Computed values

interstitial N at the Σ7 (321)[-111] symmetric tilt grain boundary in CsCl-type RuAl, solute coverage 1.0 atoms/nm² by r2SCAN + Landauer transport (remark: this method missed its lab check on pure metals' clean boundaries; may not be converged) -> solute-induced increase in specific grain boundary resistance -0.050 fΩ m², Sharvin-corrected specific resistance 1.07 fΩ m², mean electron reflectivity 59.3 %, conductance per area from the Landauer formula 0.5563 ×10¹⁵ S/m²
Al(111) + 3.6 Cl/nm² (adsorbed on the bare surface), removal of one surface atom as AlCl(g), in-plane supercell area: 0.83 nm2 by rev-vdW-DF2//r2SCAN+rVV10 (remark: not checked against measurements; a rebuilt layer, which a real surface needn't reach; an upper bound) -> removal energy at the easiest site found, with any ligands taken from the surface 1.75 eV
SiH<sub>2</sub>(OH)-Si(SiH<sub>3</sub>)<sub>2</sub>GeH<sub>3</sub>/F⁻ etch reaction (SiGe cluster model, Si-Si bond breaking, aqueous), plus 3 explicit H2O, etchant conc. 1 M, proceeding associatively by PBE0-D3(BJ)/SMD//B3LYP-D4 (remark: this method missed its lab check; the change with temperature is unreliable) -> log10(k<sub>Eyring</sub>/s⁻¹) per bond at 80 °C with 1 mol/L etchant 5.1
amorphous InGaZnO<sub>4</sub>, Zn atom (bonded to 5 O at 1.97 to 2.24 Å), undefected host, quenched structure no. 6 by LAK on r2SCAN geometries (remark: such values missed their lab check; a learned potential made the glass) -> C_Q (e²qQ/h) of ⁶⁷Zn 23.4 MHz
a-InGaZnO (In:Ga:Zn = 1:3:2), Ga atom (bonded to 4 O; 3.13 Å from the defect) at interstitial H (charge -1; as a hydroxyl; nearest metals Ga at 2.4 Å, Zn at 2.6 Å, In at 3.0 Å, Ga at 3.1 Å and Zn at 3.3 Å) by HSE06 on r2SCAN geometries (remark: such values missed their lab check; a learned potential made the glass; metals trap two of the electrons, and in HSE06 such forms are almost never as stable as charge +1; includes a lasting rearrangement of the glass) -> ⁷¹Ga QCC (C_Q) 9.9 MHz
Σ17[001](530) symmetric tilt GB in BCC Nb by PBEsol (remark: not checked against measurements; may depend on the cell's size) -> work of separation, W<sub>sep</sub> 3.84 J/m²
the gas-phase dissociative ionization e⁻ + SiCl(OSiH3) → Si(OSiH3) + Cl⁺ + 2 e⁻ by CCSD(T)//ωB97X-D3(BJ) (remark: not checked against measurements) -> thermochemical threshold E<sub>th</sub>(0 K) 17.53 eV
free-standing (011) slab of polar orthorhombic (Pca21) ZrO<sub>2</sub> with 4 cation layers, polar axis: c, supercell: 1x2, area: 76 Å², O²⁻ moved from − face to + face: 1 per supercell, face signs: as-cut polarization by r2SCAN on r2SCAN+rVV10 geometries (remark: not checked against measurements; the film left that phase as it relaxed, and what it became depends on the search) -> surface excess energy per unit area relative to the parent crystal, averaged over both sides 1.426 J/m², excess energy over the monoclinic bulk crystal (space group P21/c) 891.7 meV per cation, vacuum level offset ΔE<sub>vac</sub> (positive polar face minus negative polar face) 0.71 eV
reaction TeS<sub>2</sub>(g) → TeS(g) + S(g) by PBE0-D3(BJ)//ωB97X-D3(BJ) (remark: not checked against measurements) -> bond dissociation energy (BDE) at 0 K 2.56 eV
polar orthorhombic (Pca21) HfO2 with Gd on 6.25% of the cation sites and compensating vacancies on 1.56% of the O sites, (001) film at +3% biaxial strain, one quasi-random Hf30Gd2O63 cell by r2SCAN+rVV10 -> CN_eff(Gd) 6.4, d<sub>mean</sub>(Gd), bond length 2.318 Å, CN_eff(Hf) 6.3, d<sub>mean</sub>(Hf), bond length 2.138 Å, CN_eff(O) 3.2, d<sub>mean</sub>(O), bond length 2.145 Å
cubic Li<sub>2</sub>PdGa intermetallic (F-43m), (001) single crystal, in-plane transport perpendicular to [110], fully diffuse surface scattering (p = 0) by r2SCAN + a Boltzmann size-effect model (remark: not checked against measurements; its bulk resistivity comes from a calculation that missed its lab check) -> ρ(295 K) of a square wire, w = h = 5 nm 24.9 μΩ cm, ρ(295 K) of a square wire, w = h = 10 nm 16.5 μΩ cm, ρ(295 K) of a square wire, w = h = 20 nm 12.4 μΩ cm
(111) CaF<sub>2</sub> surface, reaction Ca* + 2 F* + HCl(g) → Ca vacancy + CaFCl(g) + HF(g) at a top Ca atom (originally bonded to 7 F), in-plane supercell area: 1.52 nm2 by ωB97M-V//r2SCAN+rVV10 (remark: r2SCAN+rVV10 missed its lab check on which materials etch) -> ΔE<sub>rxn</sub> per atom removed (overall reaction) 6.36 eV
H-loss step SiH<sub>2</sub>CH<sub>3</sub>* → SiHCH<sub>3</sub>* + H* on the ScSi(010) slab (Sc/Si-terminated, bulk cell edges c < a < b) by r2SCAN+rVV10//rev-vdW-DF2 (remark: the same calculation in rev-vdW-DF2 missed its lab check; the program warned about an electronic state) -> forward barrier E<sub>a</sub>,fwd, referenced to the adsorbed reactant 0.33 eV
gaseous Sb(SH), name: (sulfanyl)antimony by binary-encounter-Bethe (BEB) theory on Hartree-Fock orbitals with an ωB97M-V threshold (remark: not checked against measurements) -> σ<sub>max</sub> (total electron-impact ionization) 9.18 Å², electron kinetic energy at the ionisation cross-section peak (E<sub>peak</sub>) 53 eV
gas-phase DI channel e⁻ + IrHCl → 2e⁻ + IrH⁺ + Cl by CCSD(T)//ωB97X-D3(BJ) (remark: not checked against measurements) -> thermochemical threshold E<sub>th</sub>(0 K) 12.06 eV
polar o-Hf<sub>0.25</sub>Zr<sub>0.75</sub>O<sub>2</sub> with 6.25% of the cations replaced by Ge, no applied stress, one quasirandom Zr<sub>23</sub>Hf<sub>7</sub>Ge<sub>2</sub>O<sub>64</sub> supercell, single-domain homogeneous reversal by way of the T phase (P4_2/nmc) by r2SCAN+rVV10 (remark: not checked against measurements) -> energy barrier to polarisation reversal, ΔE<sub>b</sub> 23.1 meV per formula unit, energy offset of the reversed-polarization state from the starting state, without dopant migration 9.4 meV per formula unit, P<sub>s</sub> = ΔP/2 along the c axis 44.1 μC cm⁻²
the gas-phase ion-pair formation e⁻ + SiH3(NH2) → SiH2(NH2)⁺ + H⁻ + e⁻ by PBE0-D3(BJ)//ωB97X-D3(BJ) (remark: not checked against measurements) -> thermochemical threshold E<sub>th</sub>(0 K) 9.84 eV
4-layer stack of BN in Ab Ca Ac Cb stacking, stacking order: bottom → top, anions: uppercase by r2SCAN+rVV10 -> a (constrained to the monolayer lattice constant a<sub>ML</sub>) 2.498 Å
Si–O bond scission by H<sub>3</sub>PO<sub>4</sub> in water for the SiH(OH)<sub>2</sub>–OSiH<sub>3</sub> cluster model of hydrogen silsesquioxane (HSQ), 3 additional explicit water molecules, 1 M etchant, associative mechanism, second alternative to the lowest pathway found by PBE0-D3(BJ)/SMD//B3LYP-D4 (remark: this method missed its lab check) -> maximum Gibbs energy rise from the reactants or any minimum to a later transition state at 25 °C 63.9 kJ/mol
clean GaN(10-10), neutral S atom on N's site, 1.32 nm² cell by r2SCAN+rVV10 (remark: this method missed its lab check; the reference has a trapped carrier, so it depends on that one's depth) -> surface segregation energy from the 6th atomic layer, negative if favorable -2.76 eV, E<sub>seg</sub> (layer 6 → layer 2), negative if favorable -0.84 eV, segregation energy, 6th atomic layer → 3rd atomic layer (negative = favourable) -0.74 eV, segregation energy to the 4th atomic layer from the 6th (negative = energetically favored) -0.23 eV
beta-gallium oxide (C2/m), Cl interstitial (Cl<sub>i</sub>) by r2SCAN with HSE06 band edges (remark: a lower state may be missing; the host's gap may be too narrow) -> trap level E<sub>t</sub> − E<sub>v</sub> (+/-) 2.79 eV, trap depth E<sub>c</sub> − E<sub>t</sub> (+/-) 1.40 eV
orthorhombic rhenium cobalt boride (ReCoB) (Pnma), relaxed using the r2SCAN functional, b the shortest axis and c the longest by LAK -> G/A (ballistic) across (111) 0.638 ×10¹⁵ S/m²
a-In-Zn-O (cation ratio In:Zn = 1:3), Zn atom (bonded to 4 O; 3.90 Å from the defect) at interstitial H (charge -1; as H on metal; nearest metals Zn at 1.7 Å, Zn at 1.7 Å, In at 2.6 Å, Zn at 2.8 Å and Zn at 3.0 Å) by LAK on r2SCAN geometries (remark: such values missed their lab check; a learned potential made the glass; usually not the lowest form at this charge; includes a lasting rearrangement of the glass) -> C_Q (e²qQ/h) of ⁶⁷Zn 19.1 MHz
SiH3Cl adsorbed on bare Si(100), with buckled dimers (p(2×2)), coverage 0.85 per nm², intact by r2SCAN+rVV10 (remark: at best metastable, as a reacted form is lower in r2SCAN+rVV10) -> net Bader charge of the adsorbate 0.01 e, vacuum level shift upon adsorption -0.53 eV